Q: What does HSE06 on r2SCAN+rVV10 geometries give for the (21-30)-oriented 180° domain wall in SiC with the wurtzite structure (at -2% biaxial strain transverse to the polar axis, IDB* domain wall, kink-to-kink distance 2½ cells, step carried by the kinks already present) (remark: not checked against measurements; small changes of the gap are unreliable)?
A: The calculated band gap (of a single domain, on the supercell's k-mesh) is 3.0 eV, the calculated band gap (with the walls, on the supercell's k-mesh) is 3.1 eV, the valence band edge relative to a single domain's is -0.03 eV and the conduction band edge relative to a single domain's is 0.10 eV.

Q: What does HSE06 on r2SCAN geometries give for an H atom (of a hydroxyl; nearest O at 1.007 and 1.66 Å; its O has In at 2.22 Å (which has 6 O), In at 2.28 Å (5 O), In at 2.30 Å (5 O)) at interstitial H (charge +1; as a hydroxyl; nearest metals In at 2.7 Å, Ga at 2.7 Å, In at 2.7 Å, In at 2.8 Å and In at 2.9 Å) in amorphous In-Ga-Zn-O (In:Ga:Zn = 4:1:1) (remark: such values missed their lab check, which had only other elements; a learned potential made the glass)?
A: The quadrupole coupling C_Q of ²H is 0.178 MHz and the field-gradient asymmetry η is 0.04.

Task: estimate the r2SCAN on r2SCAN+rVV10 geometries result for the reaction Al-N + H2O → Al-OH + H-N of one molecule with one Al-N bond in non-crystalline AlN (at one 2.04 Å bond chosen for a low-lying TS, where the attacked Al has 4 N neighbors and the leaving N has 4 Al, at 87°, 114° and 116° to the bond) (remark: barely checked against measurements; a learned potential made the glass; probably about 0.2 eV too low, to judge by coupled cluster on molecules; the search is unsure in glasses with a metal).
Answer: transition-state energy (relative to the free gas and the empty glass) 0.44 eV and activation barrier (from the molecule's lowest state beside the bond) 0.14 eV

Q: What does HSE06 ΔSCF on r2SCAN+rVV10 geometries give for a surface O atom (bonded to H and Si, and to Hf of the adsorbate; level with the adsorbate-free surface's top heavy atom) beside the adsorbed product of the step O-Hf(NEtMe)3* + H2O → O-Hf(NEtMe)2(OH)* + HNEtMe (earlier: Hf(NEtMe)4 binds at O-H and loses NEtMe as HNEtMe) on low-cristobalite SiO2 (101) facet terminated by single silanols at 4.9/nm² (surface coverage 0.61 nm⁻²) (remark: its lab check passed, but had no case like this; the product may have lower forms)?
A: The core-level O 1s binding energy (from the vacuum level of the adsorbate-free surface, calibrated to one measured line) is 538.96 eV and the core-level O 1s binding-energy shift (relative to the substrate's own line) is 1.00 eV.

Task: estimate the r2SCAN+rVV10//rev-vdW-DF2 result for the reaction Ru(EtCp)(dmpd)* + O* → Ru(dmpd)* + cyclo[C(CH2CH3)(O)CHCHCHCH]* on Ru(0001) precovered with 5.0 O per nm² (1.59 nm² cell, dmpd: 2,4-dimethylpentadienyl) (remark: the same calculation in rev-vdW-DF2 missed its lab check on clean surfaces' barriers; a lower path, on which other bonds change too, may exist; DFT didn't follow the whole path; the clean surface's cell may differ in width; the clean surface's value is doubtful; it binds differently on the clean surface).
Answer: energy of the transition state less that on the clean surface, both relative to the gas 0.03 eV

Task: estimate the PBEsol + harmonic transition-state theory on rescaled r2SCAN geometries and vibrations result for migration of the H interstitial in NiAl (nickel monoaluminide) in Pm-3m, cubic (without tunneling correction, p(H2) = 1 bar, dilute limit assumed, compound formation ignored) (remark: not checked against measurements).
Answer: log10 of the permeability in atoms/(m s) (100 °C) 4.4, log10 of the permeability in atoms/(m s) (400 °C) 11.1 and log10 of the permeability in atoms/(m s) (800 °C) 14.3

Task: estimate the RPBE on r2SCAN+rVV10 geometries result for a single Pd adatom on substrate-free graphene with a Stone-Wales defect (remark: the same calculation in r2SCAN+rVV10 missed its lab check; the highest hop lies on one face, not in the crossing).
Answer: energy relative to the free atom (at the transition state for passing through) 3.86 eV and energy relative to an adatom on the pristine sheet (at the transition state for passing through) 4.52 eV

Task: estimate the r2SCAN+rVV10 on rescaled r2SCAN geometries result for migration of the B interstitial in TiSi (titanium monosilicide) in Pnma, orthorhombic (remark: not checked against measurements).
Answer: migration barrier for diffusion in three dimensions (without zero-point energy) 2.05 eV and migration barrier for diffusion in three dimensions (with zero-point energy from r2SCAN) 2.03 eV

Q: What does r2SCAN give for the Si-decorated Σ7(321)/[-111] STGB in bcc-Mo (1.08 solute atoms/nm²) (remark: this method missed its lab check)?
A: The segregation energy from its most stable site in bulk Mo (negative if bound) (most stable site) is -1.01 eV.

Q: What does HSE06 on r2SCAN geometries give for an In atom (bonded to 6 O at 2.11 to 2.25 Å) (the higher in coupling of 2 such) in amorphous In2O3 (a-In2O3) (quenched structure 4, no defects) (remark: such values missed their lab check, which had only other elements; a learned potential made the glass)?
A: The quadrupole coupling C_Q of ¹¹⁵In is 192 MHz.

Q: What does rev-vdW-DF2 give for an ordered monolayer of the amine C4H11N (R-NH2 → RNH2*, R = butyl) on clean alpha-Al2O3 (0001) (2.56 molecules per square nanometre, with 1 in the computational cell)?
A: The number of gauche bonds in the tails is 0 per cell, the mean number of bonds to the surface is 1 per molecule and the bond length from the molecule's N to the surface's Al is 1.98 Å.

Task: estimate the r2SCAN-D4//ωB97X-D3(BJ) result for the gas-phase dissociation SnMe3(iPr) → SnMe3 + iPr (remark: not checked against measurements).
Answer: bond dissociation energy at 0 K 2.31 eV